Simulation summary

| crystal | symmetry | system | theory | result | expt. |
|---|---|---|---|---|---|
| Cs2Tl7I9 | Fmmm | - | GGA-PBE | formation energy per atom -0.83 eV atom⁻¹ | - |
| AgWF8 | P21 | - | r2SCAN+U | mass per unit volume 4.46 g/cm^3 | - |
| CsOsO3F3 | P-1 | - | r2SCAN+rVV10 | mass per unit volume 5.32 g/cm^3; E_hull (compound itself excluded from the hull) -64 meV atom⁻¹; cohesive energy Ec 4.46 eV atom⁻¹ | - |
| CeN | Fm-3m | - | the RPA on formation and cohesion (on PBEsol's orbitals) | RPA formation energy -1.64 eV atom⁻¹ | formation enthalpy -78 kcal/mol (298 K) |
| Yb2O3 | Pmma | - | GGA-PBEsol | f → unoccupied band transition energy within Hubbard-I 6.9 eV | - |
| ScNi3B2 | P6222 | - | r2SCAN meta-GGA | mass per unit volume 6.64 g/cm^3; E_hull (compound itself excluded from the hull) 18 meV atom⁻¹; cohesive energy Ec 5.60 eV atom⁻¹; electronic density of states at the Fermi level N(EF) 0.68 per eV per atom | - |
| Sr2BN2Br | R-3m | - | r2SCAN meta-GGA | mass per unit volume 3.74 g/cm^3; E_hull (compound itself excluded from the hull) -49 meV atom⁻¹; cohesive energy Ec 5.06 eV atom⁻¹ | Sr2BN2Br (trigonal): density 3.77 g/cm³ (X-ray density) |
| Sr5SnBr6 | C2/m | - | r2SCAN+rVV10 | formation energy per atom -1.94 eV atom⁻¹ | - |
| CoVO4 | Cmcm | element: Li | r2SCAN+U+rVV10 | average Li insertion potential 4.03 V; Li intercalation capacity 148 mAh/g | - |
| KIrPtAs2 | I-4m2 | no spin | r2SCAN meta-GGA | bulk elastic modulus 56 GPa | - |
| Au2In3Sb | Pn-3m | - | r2SCAN meta-GGA | mass per unit volume 9.72 g/cm^3; E_hull (compound itself excluded from the hull) 57 meV atom⁻¹; cohesive energy Ec 2.96 eV atom⁻¹; electronic density of states at the Fermi level N(EF) 0.37 per eV per atom | - |
| SrGeB2O6 | P1 | - | GGA-PBE | mass per unit volume 4.14 g/cm^3; E_hull (compound itself excluded from the hull) 58 meV atom⁻¹; cohesive energy Ec 5.99 eV atom⁻¹ | - |